DFT results

Task: estimate the PBEsol result for a neutral As vacancy (site 2 of 6) in InGa3Al2As6 (Pm) (48-atom cell, from the pure elements) (remark: doubtful).
Answer: formation energy E_f 3.68 eV

Q: What does r2SCAN give for a neutral Ag antisite on the Zn site (site 2 of 4) in AgZn7Ga4 (#164) (relative to the pure elements, supercell of 48 atoms)?
A: The formation energy E_f is 0.03 eV.

Task: estimate the HSE06 result for neutral N at an interstitial site in Au3Zn13 (#38) (supercell size: 32 atoms, chemical potential limit: Zn-rich) (remark: doubtful: it includes the strain energy of another functional's geometry).
Answer: formation energy E_f 1.52 eV

Q: What does HSE06 give for a neutral vacancy on the Hf sublattice in Y2HfN3 (#139) (relative to the pure elements, supercell of 30 atoms) (remark: doubtful: it includes the strain energy of another functional's geometry)?
A: The formation energy E_f is 2.94 eV.

Q: What does SevenNet-l3i5 (machine-learned potential) give for neutral H at an interstitial site in La2TiIr3Si4 (#115) (relative to the pure elements, supercell of 30 atoms)?
A: The formation energy E_f is -0.19 eV.

Q: What does PET-MAD-S 1.6+D3(BJ) (machine-learned potential) give for a neutral vacancy on the Nb sublattice (site 2 of 4) in ordered NbAs0.5P0.5 (#5) (relative to the pure elements, supercell of 36 atoms)?
A: The formation energy E_f is 3.40 eV.

Q: What does WC give for a neutral vacancy on the Sc sublattice in ScMn2Al5 (#139) (relative to the pure elements, supercell of 32 atoms) (remark: doubtful: it includes the strain energy of another functional's geometry)?
A: The formation energy E_f is 2.88 eV.

Q: What does PBEsol give for a neutral vacancy on the Li sublattice in Na2LiRhH6 (#164) (relative to the pure elements, supercell of 60 atoms)?
A: The formation energy E_f is 3.94 eV.